DFT results

Crystal, Space group, System, measured, Functional, Result
Sc2Co, I4/mcm, -, -, r2SCAN, lowest ω_opt(Γ) (< 0 if imaginary) 102.8 1/cm
rock-salt SrO, Fm-3m, -1.6% uniaxial strain along [111], "unstrained SrO (cubic, Fm-3m): density 4.99 g/cm³ (single crystal, 300 K); unstrained SrO (rock salt, Fm-3m): a = 5.15 Å", r2SCAN, lattice parameter a 5.147 angstrom; crystallographic density Dx 5.049 g/cm3; nearest-neighbor distance averaged over all atoms 2.573 angstrom; min. O–1NN distance 2.573 angstrom; distance from oxygen to the furthest atom in its first coordination sphere 2.573 angstrom; average strain perpendicular to the loading direction 0.419 %